Calculated properties

formula & space group & functional & calculated energy gap [eV] \\
\hline
ordered Na$_{2.5}$Li$_{0.5}$BP$_{2}$ & P-1 & DFT-HSE06 & 2.5 \\
NaLaO(OH)$_{2}$ & Fmmm & DFT-HSE06 & 4.5 \\
SrMgF4 & Cmc21 & DD-r2SCANH with spin-orbit coupling & 12.8 \\
Ru$_{3}$Rh$_{3}$Ge$_{8}$ & C2 & DFT-PBEsol & 0.0 \\
Mg5ScAl7Si5N18 & P1 & DFT-r2SCAN & 4.3 \\
Ge$_{3}$Te$_{2}$I$_{2}$ & R-3m & r2SCAN+rVV10 & 0.8 \\
Ag$_{2}$CuAsS$_{4}$ & I-4 & DFT-r2SCAN & 0.6 \\
CsMoO$_{2}$(AsO$_{4}$) & Fddd & PBE0 & 5.1 \\
WMo$_{2}$Se$_{4}$S$_{2}$ & Amm2 & DFT-HSE06 & 1.9 \\
TaO(PO$_{4}$) & Pna2$_{1}$ & DD-r2SCANH with spin-orbit coupling & 6.1 \\
YbClF & P4/nmm & DFT-HSE06 & 3.2 \\
Y$_{2}$ZnSi$_{3}$ & P-6m2 & DFT-PBEsol & 0.0 \\